1. ErNiAl (P-62m, no. 189): HSE03 calculated bandgap energy 0.00 eV
2. HfTi7N8 (C2/m, no. 12), Zr replacing Ti (site 4 of 4), 1 in every 21 substituted: HSE06 hybrid DFT (remark: doubtful: the cells may differ in a second way, such as a distortion that only some of them made, so their differences needn't come from the stated change) density of electronic states g(E) within roughly 0.4 eV on either side of the Fermi level 0.289 states/eV per atom
3. praseodymium orthoarsenate (I4_1/a, no. 88): r2SCAN meta-GGA net magnetization 0.33 Bohr magnetons per atom
4. FeZn2(001) surface (I4_1/amd, no. 141), d_slab = 16.3 Å: PBEsol+DMFT largest long-lived d-shell local moment in the paramagnetic state 1.824 Bohr magnetons, maximum short-time (τ = 0) d-shell moment 2.178 Bohr magnetons
5. HfPtSi (Pnma, no. 62), As replacing Si, 1 in every 8 substituted: MACE-MPA-0 (machine-learned potential) energy of substitution 0.68 eV
6. Na4BrI3 (Pm-3m, no. 221), S replacing I, 1 in every 12 substituted: r2SCAN meta-GGA a-axis lattice constant 6.303 angstrom, average of the 6 shortest interatomic distances from the doping site 3.028 angstrom, lattice volume change on a per-atom basis -1.724 %
7. Au5Zn2 (C2/c, no. 15): PET-OMAD-S (machine-learned potential) atomic volume 16.1 A^3/atom
8. MoGeO4 (I4_1md, no. 109): PET-OMat-S (machine-learned potential) G_Hill 100.2 GPa, Young's modulus E in the Hill approximation 258.8 GPa, elastic constant C11 413.1 GPa, elastic constant C12 17.60 GPa, elastic constant C13 144.1 GPa, elastic constant C33 465.0 GPa
9. Pd5BiSe2, In replacing Bi in a sheet, 1 in every 4 substituted: DFT (PBEsol) work function 4.70 eV
10. SiSbSe3 (R-3): PET-OMat-S+D3(BJ) (machine-learned potential) elastic constant C44 10.81 GPa, Poisson's ratio (Hill) 0.299
11. Sc3CoAu2 (P4/mmm): PBEsol+DMFT largest long-lived d-shell local moment in the paramagnetic state 0.332 Bohr magnetons, maximum short-time (τ = 0) d-shell moment 1.457 Bohr magnetons
12. gray antimony (Sb), substitutional Fe, 1 in every 32 substituted: r2SCAN meta-GGA density of electronic states g(E) within roughly 0.4 eV on either side of the Fermi level 0.288 states/eV per atom
13. A15 V3Co: DFT-LDA density of electronic states g(E) within roughly 0.4 eV on either side of the Fermi level 1.088 states/eV per atom
14. C15 Laves phase TaV2, In replacing Ta, 1 in every 8 substituted: HSEsol density of electronic states g(E) within roughly 0.4 eV on either side of the Fermi level 0.691 states/eV per atom
15. CsAgSiAs2 (C2/m, no. 12), neutral missing Ag atom, 30-atom host supercell, chemical potentials taken from the elemental phases: PET-OMat-S+D3(BJ) (machine-learned potential) E_f 0.57 eV
16. Cu4ZrS4(001) surface (I-42m, no. 121), d_slab = 5.3 Å: HSE06 hybrid DFT VBM depth below vacuum 5.94 eV
17. MgSn4ZnO6, neutral Mg antisite on the Sn site (site 3 of 4) in a sheet, 36 atoms/cell: HSE06 hybrid DFT (remark: doubtful) electron affinity χ 2.34 eV
18. SrP4 (P-1, no. 2), Ca replacing Sr, 1 in every 6 substituted: DFT (PBEsol) energy of substitution -0.06 eV
19. Ti4Co(100) surface (I4/m, no. 87), d_slab = 14.0 Å: DFT (PBEsol) surface energy 2.28 J/m2
20. InGa3Se3S, neutral Ga antisite on the In site in a sheet, 32-atom host supercell, chemical potentials taken from the elemental phases: vdW-DF3-opt1 (remark: doubtful: it includes the strain energy of another functional's geometry) E_f -0.36 eV
21. Y3Pd2(100) surface (P4/mbm, no. 127), d_slab = 11.5 Å: r2SCAN meta-GGA surface energy 1.23 J/m2
22. Hf2NiCu3Ga2(11-20) surface (P3m1, no. 156), d_slab = 4.1 Å: HSEsol density of electronic states g(E) within roughly 0.2 eV on either side of the Fermi level 0.450 states/eV per atom
23. TiMnIrSn (F-43m, no. 216): r2SCAN+rVV10 calculated bandgap energy 0.52 eV
24. Rh6Sn6SbS5 (P1, no. 1), pair in the far arrangement: DFT (PBEsol) (remark: doubtful) E(pair) − E(isolated defects) -0.144 eV